Simulation summary

Calculations on NiFe$_{2}$ in No. 139 with PBEsol yield a total magnetic moment per atom of 1.9 μB/atom.
Calculations on CuO in No. 131 with r2SCAN yield a N(E) within ~0.2 eV of E$_{F}$ of 0.548 states/eV per atom and a mean Fermi speed of 2.995 10⁵ m/s.